Simulation summary

Formula	Symmetry	System	Theory	Remark	Result	measured
Ni3Pb4	R-3m	-	MACE-MPA-0 (machine-learned potential)	-	elastic constant C44 41.24 GPa; polycrystalline Poisson's ratio ν (Hill average) 0.332; longitudinal sound velocity vl (polycrystalline) 3.062 km/s; polycrystalline transverse sound velocity 1.536 km/s; elastic Debye temperature θD 184.5 K	-
Ni4FeGa5	P4/mmm	-	PET-OMat-S (machine-learned potential)	-	elastic constant C44 82.40 GPa; polycrystalline Poisson's ratio ν (Hill average) 0.355; longitudinal sound velocity vl (polycrystalline) 5.054 km/s; polycrystalline transverse sound velocity 2.396 km/s; elastic Debye temperature θD 347.8 K	-
MnCo2Ni	P4/mmm	-	PET-OMat-S (machine-learned potential)	not the ground state	elastic constant C44 154.0 GPa; polycrystalline Poisson's ratio ν (Hill average) 0.153; longitudinal sound velocity vl (polycrystalline) 5.408 km/s; polycrystalline transverse sound velocity 3.463 km/s; elastic Debye temperature θD 512.7 K	-
Sc4MnPd2Zn	R-3m	-	PET-OMat-S (machine-learned potential)	-	elastic constant C44 32.06 GPa; polycrystalline Poisson's ratio ν (Hill average) 0.329; longitudinal sound velocity vl (polycrystalline) 4.695 km/s; polycrystalline transverse sound velocity 2.372 km/s; elastic Debye temperature θD 303.9 K	-
zinc carbodiimide (ZnCN2)	P6_3/mmc	-	PET-OMat-S (machine-learned potential)	-	elastic constant C44 13.50 GPa; polycrystalline Poisson's ratio ν (Hill average) 0.355; longitudinal sound velocity vl (polycrystalline) 5.992 km/s; polycrystalline transverse sound velocity 2.837 km/s; elastic Debye temperature θD 427.0 K	-
MnIr3Al2	P4/mmm	-	MACE-MPA-0 (machine-learned potential)	not the ground state	elastic constant C44 140.4 GPa; polycrystalline Poisson's ratio ν (Hill average) 0.314; longitudinal sound velocity vl (polycrystalline) 5.406 km/s; polycrystalline transverse sound velocity 2.817 km/s; elastic Debye temperature θD 391.5 K	-
NbTi2Si3C6	P3m1	-	PET-OMat-S (machine-learned potential)	-	elastic constant C44 40.78 GPa; polycrystalline Poisson's ratio ν (Hill average) 0.320; longitudinal sound velocity vl (polycrystalline) 8.338 km/s; polycrystalline transverse sound velocity 4.292 km/s; elastic Debye temperature θD 622.9 K	-
Ba2HFBr2	P-4m2	-	PET-MAD-S 1.6 (machine-learned potential)	-	elastic constant C44 19.11 GPa; polycrystalline Poisson's ratio ν (Hill average) 0.277; longitudinal sound velocity vl (polycrystalline) 3.511 km/s; polycrystalline transverse sound velocity 1.952 km/s; elastic Debye temperature θD 220.1 K	-
Fr2AsOF5	I4mm	-	PET-MAD-S 1.6 (machine-learned potential)	-	elastic constant C44 3.44 GPa; polycrystalline Poisson's ratio ν (Hill average) 0.373; longitudinal sound velocity vl (polycrystalline) 2.401 km/s; polycrystalline transverse sound velocity 1.079 km/s; elastic Debye temperature θD 131.1 K	-
Pt3PdNi4	P4mm	-	PET-OMat-S (machine-learned potential)	-	elastic constant C44 107.4 GPa; polycrystalline Poisson's ratio ν (Hill average) 0.330; longitudinal sound velocity vl (polycrystalline) 4.622 km/s; polycrystalline transverse sound velocity 2.327 km/s; elastic Debye temperature θD 328.2 K	-
Sr3ZrTi2O9	P-3m1	-	rigid-ion Morse (force field)	-	elastic constant C44 88.12 GPa; polycrystalline Poisson's ratio ν (Hill average) 0.270; longitudinal sound velocity vl (polycrystalline) 7.558 km/s; polycrystalline transverse sound velocity 4.241 km/s; elastic Debye temperature θD 600.8 K	-
In7P4Sb3	R3m	-	MACE-MPA-0 (machine-learned potential)	-	elastic constant C44 16.22 GPa; polycrystalline Poisson's ratio ν (Hill average) 0.332; empirically estimated Vickers hardness 2.894 GPa; longitudinal sound velocity vl (polycrystalline) 3.890 km/s; polycrystalline transverse sound velocity 1.951 km/s; elastic Debye temperature θD 208.6 K	-
Ga7P2Bi2Sb3	R3m	-	PET-OMat-S (machine-learned potential)	-	elastic constant C44 24.05 GPa; polycrystalline Poisson's ratio ν (Hill average) 0.259; longitudinal sound velocity vl (polycrystalline) 3.781 km/s; polycrystalline transverse sound velocity 2.157 km/s; elastic Debye temperature θD 234.2 K	-
Ta2V2HfCr7Mo4	I-42m	-	SevenNet-l3i5 (machine-learned potential)	-	elastic constant C44 41.80 GPa; polycrystalline Poisson's ratio ν (Hill average) 0.408; longitudinal sound velocity vl (polycrystalline) 5.354 km/s; polycrystalline transverse sound velocity 2.107 km/s; elastic Debye temperature θD 291.7 K	-
Hf2ScN	P63/mmc	-	MACE-MPA-0 (machine-learned potential)	-	elastic constant C44 49.88 GPa; polycrystalline Poisson's ratio ν (Hill average) 0.255; longitudinal sound velocity vl (polycrystalline) 4.637 km/s; polycrystalline transverse sound velocity 2.659 km/s; elastic Debye temperature θD 339.4 K	-
Li2PtAl	F-43m	-	AM05	-	elastic constant C44 66.14 GPa; polycrystalline Poisson's ratio ν (Hill average) 0.304; longitudinal sound velocity vl (polycrystalline) 4.464 km/s; polycrystalline transverse sound velocity 2.369 km/s; elastic Debye temperature θD 331.4 K	-
HfCr2In	P4/mmm	-	PET-OMat-S (machine-learned potential)	not the ground state	elastic constant C44 88.86 GPa; polycrystalline Poisson's ratio ν (Hill average) 0.259; longitudinal sound velocity vl (polycrystalline) 4.356 km/s; polycrystalline transverse sound velocity 2.484 km/s; elastic Debye temperature θD 320.3 K	-
Rh4AuPb3	P4/mmm	-	PET-OMat-S (machine-learned potential)	-	elastic constant C44 27.53 GPa; polycrystalline Poisson's ratio ν (Hill average) 0.409; longitudinal sound velocity vl (polycrystalline) 3.357 km/s; polycrystalline transverse sound velocity 1.314 km/s; elastic Debye temperature θD 168.3 K	-
BaLaS2F	P4/nmm	-	PET-MAD-S 1.6+D3(BJ) (machine-learned potential)	-	elastic constant C44 12.08 GPa; polycrystalline Poisson's ratio ν (Hill average) 0.330; longitudinal sound velocity vl (polycrystalline) 4.133 km/s; polycrystalline transverse sound velocity 2.084 km/s; elastic Debye temperature θD 236.0 K	-
LuPtSi	I4_1md	-	MACE-MPA-0 (machine-learned potential)	-	elastic constant C44 37.50 GPa; polycrystalline Poisson's ratio ν (Hill average) 0.386; longitudinal sound velocity vl (polycrystalline) 3.703 km/s; polycrystalline transverse sound velocity 1.594 km/s; elastic Debye temperature θD 199.7 K	-
CsCl-type RhFe	-	-	DFT (r2SCAN)	-	elastic constant C44 105.2 GPa; max. atomic spin moment ms 3.379 Bohr magnetons; polycrystalline transverse sound velocity 2.949 km/s; elastic Debye temperature θD 414.1 K	ordered moment = 3.1 μB (ordered, for Fe, ferromagnetic phase, approximate)
MnCo2	Fd-3m	fixed TiCo2 cell	DFT (PBEsol)	-	elastic constant C44 91.78 GPa; max. atomic spin moment ms 3.367 Bohr magnetons; polycrystalline Poisson's ratio ν (Hill average) 0.331; longitudinal sound velocity vl (polycrystalline) 5.720 km/s; polycrystalline transverse sound velocity 2.872 km/s; elastic Debye temperature θD 422.6 K	-
Li4RhO4	I4/m	-	DFT (r2SCAN)	-	elastic constant C44 29.62 GPa; max. atomic spin moment ms 1.593 Bohr magnetons; polycrystalline Poisson's ratio ν (Hill average) 0.318; longitudinal sound velocity vl (polycrystalline) 5.567 km/s; polycrystalline transverse sound velocity 2.874 km/s; elastic Debye temperature θD 439.5 K	-
Zr4RuAlC2	P-6m2	-	PET-MAD-S 1.6 (machine-learned potential)	-	elastic constant C44 69.08 GPa; polycrystalline Poisson's ratio ν (Hill average) 0.243; longitudinal sound velocity vl (polycrystalline) 6.260 km/s; polycrystalline transverse sound velocity 3.646 km/s; elastic Debye temperature θD 472.6 K	-
SnS2	P42/nmc	-	MACE-MPA-0+D3(BJ) (machine-learned potential)	-	elastic constant C44 13.47 GPa; polycrystalline Poisson's ratio ν (Hill average) 0.304	-
MoRu2Zn	Fm-3m	-	DFT (r2SCAN)	-	elastic constant C44 121.6 GPa; polycrystalline Poisson's ratio ν (Hill average) 0.322; longitudinal sound velocity vl (polycrystalline) 6.142 km/s; polycrystalline transverse sound velocity 3.151 km/s; elastic Debye temperature θD 436.0 K	-
Ca2ScCu4Ge3	P-4m2	-	MACE-MPA-0 (machine-learned potential)	-	elastic constant C44 30.29 GPa; polycrystalline Poisson's ratio ν (Hill average) 0.296; longitudinal sound velocity vl (polycrystalline) 4.573 km/s; polycrystalline transverse sound velocity 2.459 km/s; elastic Debye temperature θD 308.8 K	-
HfPdCdAl	F-43m	-	HISS	-	elastic constant C44 51.44 GPa; polycrystalline Poisson's ratio ν (Hill average) 0.411	-
titanium monosilicide (TiSi)	P4/mmm	-	PET-OMAD-S (machine-learned potential)	doubtful: the cell is unstable against strain in DFT	elastic constant C44 102.5 GPa; polycrystalline Poisson's ratio ν (Hill average) 0.377; longitudinal sound velocity vl (polycrystalline) 6.756 km/s; polycrystalline transverse sound velocity 3.005 km/s; elastic Debye temperature θD 419.0 K	-
HfMn3Zn8	P3m1	-	MACE-MPA-0 (machine-learned potential)	-	elastic constant C44 38.15 GPa; polycrystalline Poisson's ratio ν (Hill average) 0.272; longitudinal sound velocity vl (polycrystalline) 4.226 km/s; polycrystalline transverse sound velocity 2.367 km/s; elastic Debye temperature θD 319.2 K	-
Sr3Cu2Zn2Sb4	P-3m1	-	MACE-MPA-0 (machine-learned potential)	-	elastic constant C44 18.56 GPa; polycrystalline Poisson's ratio ν (Hill average) 0.277	-
Sr4SSe3	P4/mmm	-	SevenNet-0 (machine-learned potential)	-	elastic constant C44 18.08 GPa; polycrystalline Poisson's ratio ν (Hill average) 0.273; longitudinal sound velocity vl (polycrystalline) 4.173 km/s; polycrystalline transverse sound velocity 2.333 km/s; elastic Debye temperature θD 247.6 K	-